Calculations on an ordered monolayer of the alcohol C12H26O (R-OH → RO* + ½ H2, R = dodecyl) on bare Cu(111) (3.64 molecules per nm², 1 per cell) with r2SCAN+rVV10 on rev-vdW-DF2 geometries (remark: this kind of calculation missed its lab check; such changes were mostly too negative) yield a change in work function on coating of -1.55 eV.